First-principles data

| Crystal | Symmetry | Case | Functional | Remark | Result |
|---|---|---|---|---|---|
| amorphous multicomponent oxide with In, Ga and Zn cations in a mole ratio of 2:1:3 | - | O atom (bonded to 2 In and 1 Zn; 2.86 Å from the defect) at interstitial H (charge -1; as H on metal; nearest metals Zn at 1.6 Å, Zn at 1.7 Å, Zn at 2.8 Å, Zn at 2.8 Å and Ga at 3.0 Å) | LAK on r2SCAN geometries | such values missed their lab check; a learned potential made the glass; usually not the lowest form at this charge | ¹⁷O quadrupole coupling C_Q (eQV_zz/h) 3.89 MHz |
| amorphous Ga2O3 | - | O atom (bonded to 3 Ga at 1.80 to 1.90 Å), defect-free, quenched sample 5 | r2SCAN with semicore states | such values missed their lab check; a learned potential made the glass | ¹⁷O quadrupole coupling C_Q (eQV_zz/h) 4.11 MHz |
| corundum (Al2O3) | - | Si_Al-Zr_Al, charge -1, spin 1/2, about C1 symmetry, nucleus: Al with 6 O at 1.71 to 2.15 Å, 3.38 Å from the atom with the most spin | PBEsol on HSE06 geometries | this charge is never the stable one; the isotropic part lacks core polarization | isotropic component of the aluminum-27 hyperfine interaction 33.8 MHz; axial part b of the aluminum-27 hyperfine interaction (A∥ = A_iso + 2b) 0.91 MHz |
| hydroxylated (001) surface of monoclinic HfO2 with 7.6 bridging OH groups per nm² | - | Al atom (bonded to 3 Cl, and to O of the surface) of intact adsorbed AlCl3, coverage = 0.95/nm2 | r2SCAN+rVV10 | at best metastable, as a reacted form is lower | smallest bonded Al–Cl distance 2.14 Å; longest Al–Cl bond length 2.18 Å; distance from adsorbate Al to the bonded surface O atom 1.76 Å; height h above the top non-H atom of the adsorbate-free slab 1.6 Å |
| Ir/Pd(111) (single adatom, B step, triangular microfacet) | - | - | PBEsol | the adatom is metastable, as it's lower once it enters or rearranges the surface | total-energy difference, adatom at the base of the step minus adatom on the terrace -1.389 eV |
| amorphous multicomponent oxide with In, Ga and Zn cations in a mole ratio of 1:1:2 | - | In atom (bonded to 4 O at 2.06 to 2.16 Å), no defects, quench #8 | r2SCAN with semicore states | such values missed their lab check, which had only other elements; a learned potential made the glass | ¹¹⁵In NQCC (C_Q) -283 MHz |
| CH4 adsorbed at 7.6 CH3 nm⁻² precoverage on the Ni-terminated δ-Ni2Si(100) surface (axes b<a<c) | - | surface cell area 1.05 nm² | rev-vdW-DF2 | the search may have missed a lower arrangement of the layer | adsorbate C–H bond length 1.10 Å |
| Si DB backed by three Si atoms near the Si(001)/HfO2 interface | - | 0.7 Å into the Si from interface 2, the lower (001) face of Si against HfO2, total charge 0, reaction: Si-H → H in one of that atom's back bonds | HISS | one path at one site in one model; the products have a lower arrangement; the same calculation in HSE06 missed its lab check | reverse barrier 0.09 eV; energy of the final state relative to the initial state 1.33 eV |
| aqueous SiF3-OSi(OH)3 + OH⁻ reaction (Si–O cleavage, SiO2 cluster model) | - | 2 additional explicit water molecules, 1 M etchant, associative mechanism | DLPNO-CCSD(T)/CBS//B3LYP-D4 plus ωB97M-V/SMD solvation | this method missed its lab check | reactant-complex free energy at 25 °C, referenced to the free reactants -32.6 kJ mol⁻¹; activation free energy ΔG‡ from the isolated reactants to TS1 at 25 °C (H transfer with formation of the Si-O bond) -17.6 kJ mol⁻¹; relative Gibbs energy of intermediate 1 (adduct, 25 °C, separated reactants = 0) -94.2 kJ mol⁻¹; Gibbs energy ΔG of the 2nd intermediate (addition complex) relative to the infinitely separated reactants at 25 °C -52.4 kJ mol⁻¹; ΔG‡(TS3) relative to separated reactants (Si–O scission + 2 H transfers, 25 °C) -7.6 kJ mol⁻¹; free energy of the product complex with respect to the isolated reactants at 25 °C -88.3 kJ mol⁻¹ |
| non-polar orthorhombic (Pbcn) HfO2 with Gd on 6.25% of the cation sites and compensating vacancies on 1.56% of the O sites | - | clamped to the polar phase's (001) plane at -2% biaxial strain, in its own lowest orientation, one quasi-random Hf30Gd2O63 cell | PBEsol | not checked against measurements | shortest cell edge in the pseudocubic setting 4.935 Å; pseudocubic lattice parameter bpc, with apc ≤ bpc ≤ cpc 5.142 Å; longest pseudocubic lattice parameter 5.687 Å |
| chlorine-passivated (2×1) reconstruction of the germanium (001) surface, outside the reaction site | - | reaction F* + H* → HF(g) (recombinative desorption) at the two atoms of one dimer (Ge-F and Sn-H), 2.56 nm² surface cell | RPBE//r2SCAN+rVV10 | not checked against measurements | reaction energy ΔEr to the isolated products 0.53 eV; pre-desorption reaction energy (to adsorbed products) 0.25 eV; E_des (product) 0.28 eV |
| α-cristobalite SiO2(101) with 4.9 single silanols per nm² | - | band of the Si-O stretch of OH bonded to Si (mixed with the motion of the slab's own bonds; bend of OH bonded to Si; 5 modes per cell) at the reacting site before the step Hf-O-H* + TiCl4 → Hf-O-TiCl3* + HCl (earlier: HfCl4 binds at O-H and loses Cl as HCl, then H2O replaces the grafted group's Cl with OH, releasing HCl (three times)), 1.6 nm² cell | r2SCAN+rVV10 | such values missed their lab check in r2SCAN+rVV10 | harmonic wavenumber of the lowest mode in the band 913 cm⁻¹; maximum harmonic wavenumber among the band's modes 979 cm⁻¹; ν̃_harm (E ⊥ surface) 939 cm⁻¹; harmonic frequency ω as probed by a surface-parallel IR field 945 cm⁻¹ |
| SiH2CH3 adsorbed on the N(CH3)2-precovered, Si-terminated C54-TiSi2(111) surface (3.7 N(CH3)2/nm²) | - | surface cell area 1.36 nm² | optB88-vdW//rev-vdW-DF2 | the same calculation in rev-vdW-DF2 missed its lab check on clean surfaces | formation energy (gas-phase references: CH4, SiH4, H2) 0.19 eV; ΔE_ads relative to the clean surface (positive = weaker adsorption) 0.43 eV |
| polar Pca2₁ HfO2 containing Al on 12.5% of cation sites together with compensating O-site vacancies on 3.12% of O sites | - | biaxially strained (-2%) (111) film, single Hf28Al4O62 SQS, coherent polarization reversal through the tetragonal structure | r2SCAN+rVV10 | not checked against measurements; a more distorted form of the stress-free polar phase is lower; the tetragonal structure is distorted | ΔE between final and initial polarization states, E_final − E_initial, with dopants kept on their original sites -5.8 meV per formula unit; ½ΔP on switching, c-axis component 41.5 μC/cm²; out-of-plane Ps 24.8 μC/cm² |
| (Zn, W) co-doped layered hexagonal GaN with 37.5% Zn and 12.5% W on the cation sites, layers held flat | - | fully relaxed Ga24Zn18W6N48 supercell, one special quasi-random structure | PBEsol | not checked against measurements; a structure has almost no gap, so the k-mesh may be too coarse; an electronic state is unsure | energy difference from the wurtzite phase, E − E_wurtzite 199.2 meV per formula unit |
| 4H-SiC | P63mc | Al on Si's site next to Mg on Si's site, 4H polytype, charge 0, spin 3/2, on the hexagonal site of Si and the quasi-cubic site of Si, about Cs symmetry | PBEsol on HSE06 geometries | such values missed their lab check; not corrected for spin contamination; values under 150 MHz may be the supercell's | axial ZFS DSS from the spin-spin interaction alone 141 MHz; magnitude of the zero-field splitting parameter E (spin-spin contribution only) 12 MHz |
| rock salt-type GaN:Li,Hf (8.33% Li, 16.7% Hf, relative to all cations) | - | fully relaxed Ga36Hf8Li4N48 supercell, one special quasi-random structure | HSE06 on r2SCAN+rVV10 geometries | this method missed its lab check | computed band gap (counting any defect levels) 2.70 eV |
| Al2Sc | Fd-3m | free-standing 1.69 nm thick (110) film, 13 atomic layers, both faces Al-terminated | RPBE on rescaled r2SCAN geometries | not checked against measurements | E − E_bulk per atom (0 K, μ of excess atoms set to that of metallic Al) 0.165 eV per atom; excess energy per unit nominal surface area at 0 K with metallic aluminum as the reference for surplus atoms 1.21 J/m^2 |
| hexagonal GaN | - | In_Ga-Ga_i, minimum-energy configuration at every charge state | r2SCAN | not checked against measurements | minimum principal component of the elastic dipole tensor, charge state +3, Fermi level at the valence band maximum (positive for expansion) 21.6 eV; middle eigenvalue of the elastic dipole tensor, charge state +3, EF at the valence band maximum (positive for lattice expansion) 30.9 eV; largest principal value of the elastic dipole tensor in charge state +3 with the Fermi level at the VBM (positive for lattice expansion) 33.1 eV |
| F-covered ZrN(100) at a coverage of 14.3 F atoms/nm², starting from the clean surface | - | removal of one surface atom as ZrF(g), 0.84 nm² surface cell | r2SCAN+rVV10 | not checked against measurements; a rebuilt layer, which a real surface needn't reach; an upper bound; the slab may be too thin | lowest removal energy found among the sites, with any ligands supplied by the surface 8.04 eV |
| bulk solid ZrF4 | C2/c | etch reaction ZrF4(s) + 4 H2O(g) → Zr(OH)4(g) + 4 HF(g) | ωB97M-V//r2SCAN+rVV10 | only r2SCAN+rVV10 has a lab check's verdict | overall reaction energy, normalized per atom removed 4.85 eV |
| a Ga vacancy near the interface of Al2SiO5 on GaN(0001) | - | 0.8 Å into the GaN from interface 1, the Ga face, (0001), of GaN against Al2SiO5, at a site bonded to 3 N + 1 O | HSE06 | one site in one model; a metastable level; the defect moves or rebonds away from this site; includes a wider rearrangement of the stack; not converged with the cell's size; a broken-symmetry spin state; this method missed its lab check | Fermi level position above the GaN VBM where the stable charge state changes between +3 and 0 1.37 eV |
| added Mo atom in a-Y2O3 | - | charge state +3, EF at midgap, averaged over the lowest-energy site of each cell | r2SCAN | not checked against measurements; a learned potential made the glass; the glass settled further in some cells | solution energy relative to bulk Mo 0.72 eV; solution energy relative to an isolated Mo atom -4.89 eV |
| the reaction ZrCl4* + SiCl3* → ZrCl3* + SiCl4* on Si-terminated ZrSi2(021) (axes c < a < b) | - | - | harmonic transition-state theory on r2SCAN+rVV10//rev-vdW-DF2 | the same calculation in rev-vdW-DF2 missed its lab check on barriers; close to its periodic image, so may depend on the cell's size; a lower path, on which other bonds change too, may exist; further bonds break past the saddle | log10 of the forward rate coefficient in s⁻¹ per surface site at 200 °C, for unit coverages of the reactants -4.4; log10 of the forward rate coefficient in s⁻¹ per surface site at 300 °C, for unit coverages of the reactants -1.4; log10 of the forward rate coefficient in s⁻¹ per surface site at 400 °C, for unit coverages of the reactants 0.7; log10 of the reverse reaction rate per site in s⁻¹ at unit coverages and 300 °C 6.4 |